{"formula": "transfer of an hfac ligand from adsorbed AlH(hfac) to the Rh(111) surface to leave adsorbed AlH", "case": "hfac: hexafluoroacetylacetonate", "xc": "RPBE//rev-vdW-DF2", "remark": "this method puts whole depositions too far uphill", "reaction energy with each species adsorbed separately [eV]": 1.38}
{"formula": "reaction CH3OH* + Br* → CH3O* + HBr* on the Mo(321) surface", "xc": "RPBE//rev-vdW-DF2", "remark": "not checked against measurements", "reaction energy with each species adsorbed separately [eV]": 1.08}
{"formula": "bare Ru(0001)", "case": "reaction [C2H4S2]H* + Ru(EtCp)2 → [C2H4S2]Ru(EtCp)* + EtCpH (Ru(EtCp)2 = bis(ethylcyclopentadienyl)ruthenium) at a full inhibitor layer of 1,2-ethanedithiol (bound by ethanedithiol → C2H5S2* + ½ H2; 3.2 per nm²), 1.57 nm² cell", "xc": "r²SCAN+rVV10", "remark": "not checked against measurements; other bonds change too", "reaction energy to the fully separated products, referenced to the separated reactants [eV]": -1.23}
{"formula": "OH-covered a-SiO2 with 4.1 OH nm⁻²", "case": "reaction O-H* + SiH2(NEt2)2 → O-SiH2(NEt2)* + HNEt2 (first ligand exchange), A = 1.45 nm² per surface cell", "xc": "ωB97M-V//r²SCAN+rVV10", "remark": "not checked against measurements; one patch of a glass that a learned potential made; the by-product is still bonded", "energy of the adsorbed products relative to the separated reactants, before desorption [eV]": -1.18, "energy cost of desorbing the gaseous product from the surface [eV]": -0.03}
{"formula": "Cl loss from SiClF2* to give SiF2* and Cl* on the Si-terminated (10-11) facet of hexagonal-phase MoSi2", "xc": "r²SCAN+rVV10//rev-vdW-DF2", "remark": "not checked against measurements", "reaction energy with each species adsorbed separately [eV]": -0.65}
{"formula": "loss of one H atom from adsorbed N(CH3)2 to the Ir(111) surface, leaving CH3NCH2* and H*", "xc": "optB88-vdW//rev-vdW-DF2", "remark": "not checked against measurements", "reaction energy with each species adsorbed separately [eV]": -0.48}